DFT results

Formula  Symmetry  Case  Method  Remark  Result  experiment
orthorhombic LaAg$_{3}$Au  Imm2  -  LDA  -  calculated band gap 0.00 eV  -
tetragonal Pt$_{5}$AgP  P4/mmm  -  r²SCAN  -  density 17.05 g/cm³; mean distance to the nearest neighbour 2.523 Å; lattice constant a 3.917 Å; lattice constant c 7.076 Å; mean distance from the Ag site to its 12 nearest neighbours 2.841 Å  -
monoclinic CsNaK$_{4}$I$_{6}$  C2/m  -  r²SCAN  -  hole mass (harmonic mean over directions) 1.234 m_e; shear modulus (Hill average) 6.17 GPa; Young's modulus (Hill average) 15.77 GPa; highest zone-centre vibration of the computed cell 132.1 cm⁻¹; energy of mixing from NaK2I3 and CsK2I3 in the P-3m1 structure 15.14 meV/atom; Poisson's ratio (Hill average) 0.279  -
orthorhombic CdVO$_{3}$  Cmcm  -  r²SCAN  -  calculated band gap 1.10 eV  -
tetragonal ordered Ge$_{0.2}$Si$_{0.8}$  I-4m2  at 1.5 GPa  Tersoff (force field)  -  volume 20.2 Å³/atom  -
lutetium cobalt iridium germanide (LuCoIrGe2)  I-4m2  (001) biaxial strain, ε = +1.5%  PBEsol  without LO-TO splitting  highest zone-center phonon 302 cm-1  -
rhombohedral AlB$_{4}$N$_{5}$  R3m  -  GFN1-xTB (tight binding)  -  volume 6.9 Å³/atom  -
α-ThSi2-type lanthanum digermanide  -  +1.5% uniaxial strain along [001]  HSEsol  -  calculated band gap 0.00 eV  unstrained LaGe2 (ThSi2 type (tI12), I41/amd): band gap = 0 eV (a metal, no gap)
rhombohedral BaCrF$_{6}$  R-3m  at 4 GPa  PBEsol  -  lowest optical phonon at the zone centre (negative if imaginary) -52.65 cm⁻¹  -
cubic Sc$_{3}$InO  Pm-3m  -  MACE-MPA-0 (machine-learned potential)  -  longitudinal speed of sound in a polycrystal 5.947 km/s; transverse speed of sound in a polycrystal 3.513 km/s; elastic Debye temperature 442.5 K  -
tetragonal La$_{2}$RuSe  P4/mmm  -  HSE06  without LO-TO splitting  highest zone-center phonon 209 cm-1  -
monoclinic BaCa$_{3}$Zn$_{4}$Ge$_{4}$  C2/m  -2.4% uniaxial strain along [001]  r²SCAN  -  density of states within about 0.4 eV of the Fermi level 0.202 states/eV per atom; energy relative to the unstrained cell 5.636 meV/atom; uniaxial stress, positive in tension -3.258 GPa  -
trigonal Sc$_{2}$InY$_{3}$N$_{6}$  P-3m1  -  HSE06  -  calculated band gap 1.46 eV  -
cubic Cs$_{2}$NaRhCl$_{6}$  Fm-3m  -  PET-OMat-S (machine-learned potential)  -  longitudinal speed of sound in a polycrystal 3.136 km/s; transverse speed of sound in a polycrystal 1.703 km/s; elastic Debye temperature 185.0 K  -
rhombohedral ThCdNAs  R-3m  -0.75% uniaxial strain along [11-20]  HSE06  without LO-TO splitting  highest zone-center phonon 550 cm-1  -
hexagonal CdMoN$_{2}$  P6$_{3}$mc  on the lattice of ZnMoN2  MS1  -  density of states within about 0.2 eV of the Fermi level 0.059 states/eV per atom  -
orthorhombic ZrNb$_{2}$CN$_{2}$  Imm2  -  r2SCAN+rVV10  -  volume 11.4 Å³/atom  -
trigonal BaLaZn$_{2}$Ge$_{2}$  P-3m1  -  HSE06  -  formation energy -0.66 eV/atom  -
Sc3PdAl3Si2  P-62m  -  r²SCAN  -  volume 17.1 Å³/atom  -
rhombohedral Nb$_{2}$PdC  R-3m  -  r²SCAN  -  lowest optical phonon at the zone centre (negative if imaginary) 78.39 cm⁻¹  -
monoclinic Nb$_{6}$C$_{2}$ON$_{3}$  Cm  -1.2% biaxial strain in the (001) plane  HSE06  -  calculated band gap 0.00 eV  -
YSc3In2N6  P2/m  -  r²SCAN  -  volume 12.4 Å³/atom  -
cubic HfNiCuAl  F-43m  -  MACE-MPA-0 (machine-learned potential)  -  lowest optical phonon at the zone centre (negative if imaginary) 122.2 cm⁻¹  -
monoclinic Cd$_{7}$Sn$_{3}$  C2/m  -  BEEF-vdW  -  formation energy 0.04 eV/atom  -